Computed values

Task: estimate the DFT (r2SCAN) result for beryllium carbonate (Ama2, orthorhombic).
Answer: crystallographic density Dx 2.22 g cm⁻³ and E_coh per atom 6.03 eV per atom

Task: estimate the hybrid DFT (HSE06) result for In₂MnP₄Sn (I4̄, tetragonal).
Answer: computed electronic band gap 1.45 eV